Computed values

hexagonal KSc$_{21}$B$_{24}$Sb$_{6}$N$_{6}$ (space group No. 189); r2SCAN; volume per atom 13.7 Å^3/atom
rhombohedral Zr$_{21}$Si$_{6}$C$_{6}$N$_{22}$ (space group No. 166); r2SCAN; B$_{0}$ 250 GPa
orthorhombic BaSrAl$_{2}$Ge$_{2}$N$_{6}$ (space group No. 26); HSE06; theoretical min. direct gap 3.52 eV; theoretical band gap including spin-orbit coupling 3.33 eV; density 5.25 g cm⁻³; formation energy ΔE$_{cp}$ relative to the most competing phases 35 meV/atom
monoclinic Cs$_{4}$Sc$_{14}$S$_{21}$ (space group No. 12); r2SCAN+rVV10; volume per atom 24.2 Å^3/atom
tetragonal Th$_{3}$O$_{4}$Te$_{2}$ (space group No. 139); r2SCAN+rVV10; theoretical band-gap energy 1.20 eV
trigonal Bi$_{14}$GeTcAs$_{8}$S$_{12}$ (space group No. 156); r2SCAN+rVV10; total magnetic moment per atom 0.00 μB/atom
cubic PtInSn (space group No. 216), (110) surface; r2SCAN; vacuum work function 4.56 eV
tetragonal TiNF (space group No. 123); r2SCAN+rVV10; E$_{f}$ -2.51 eV atom⁻¹
trigonal La$_{3}$Ga$_{3}$Al$_{2}$HfO$_{14}$ (space group No. 150); r2SCAN; volume per atom 13.2 Å^3/atom
cubic Ca$_{6}$SnO$_{8}$ (space group No. 225), (211) surface; r2SCAN; r2SCAN molecular adsorption energy of H$_{2}$ -0.23 eV
trigonal CsAlMo$_{2}$O$_{8}$ (space group No. 164); r2SCAN+rVV10; B$_{0}$ 42 GPa
Hf₂Ga₄Sc₃NaN₁₀ (space group R3m); r2SCAN; formation energy ΔE$_{cp}$ relative to the most competing phases 30 meV/atom
tetragonal SrMgSbF (space group No. 129), (102) surface; r2SCAN; ionization potential 3.64 eV
orthorhombic BaThAlAs$_{3}$ (space group No. 62); r2SCANh; E$_{f}$ -1.31 eV atom⁻¹
hexagonal Zr$_{3}$Re$_{2}$Si$_{3}$C (space group No. 193), (10$\bar{1}$0) surface; r2SCAN; surface energy σ 1.69 J m-2
rhombohedral Ni$_{3}$IrSe$_{8}$ (space group No. 148), (11$\bar{2}$3) surface; r2SCAN; vacuum work function 5.31 eV
rhombohedral SiC (space group No. 160); r2SCAN+rVV10; G-modulus 201 GPa; E 467 GPa; vs measured: SiC (phase not stated): shear modulus = 169 GPa (296 K, listed among synthetic fibers); SiC (α, P63mc): Young's modulus = 390 GPa (ceramic, sintered)
TlGaI4 (space group P21/c), (011) surface; r2SCAN+rVV10; surface energy σ 0.12 J m-2
orthorhombic RbKAl$_{2}$Ta$_{2}$O$_{6}$F$_{6}$ (space group No. 44); r2SCAN; volume per atom 14.4 Å^3/atom
CaNiGe2 (space group Cmcm), (110) surface; r2SCAN; r2SCAN molecular adsorption energy of H$_{2}$ -0.11 eV
KSi3As2P (space group Pbam); r2SCAN; total magnetic moment per atom 0.00 μB/atom
hexagonal YPt$_{2}$Al (space group No. 194), interstitial helium atom; r2SCAN; He–host binding energy for a single guest atom -1.51 eV; volume change on inserting one He atom 4.3 Å3; Δμ$_{tot}$ of the cell upon incorporation of a single He atom 0.00 μ_B
Ir4BeB2P (space group I4/mcm), (001) surface; PBEsol; surface energy σ 1.23 J m-2
Rb(As4O6)(BF4) (space group F-43m); a fit to the RPA's screening (on r2SCAN's bands); inverse screening length μ 1.29 Å⁻¹
UTl₂Cl₅ (space group Pnma, orthorhombic); r2SCAN+rVV10 (remark: the magnetic order is undecided); max. atomic moment 2.69 μ_B; μ_0M_s 0.16 T; energy advantage of parallel spin alignment over the best alternative arrangement 0.0 meV per magnetic atom
SrTh2BiSb2 (space group P-3m1); r2SCAN+rVV10; volume per atom 34.4 Å^3/atom
Li3InV2O8 (space group P1), neutral O vacancy; r2SCAN; ΔM$_{tot}$ per vacancy 0.00 μ_B
cubic Zn$_{3}$BeSe$_{4}$ (space group No. 215); r2SCAN (remark: no self-trapped carrier was found); energy gain upon hole self-trapping 0.00 eV
monoclinic CoB$_{2}$ (space group No. 11); r2SCAN; B$_{0}$ 265 GPa
orthorhombic KB$_{4}$CN$_{3}$ (space group No. 63); HSE06; theoretical band-gap energy 2.61 eV
hexagonal Cu$_{3}$Mg$_{2}$SbO$_{6}$ (space group No. 182), no spin; r2SCAN; E$_{f}$ -1.71 eV atom⁻¹
Y3Si4 (space group Cmcm); r2SCAN+rVV10; E$_{f}$ -0.78 eV atom⁻¹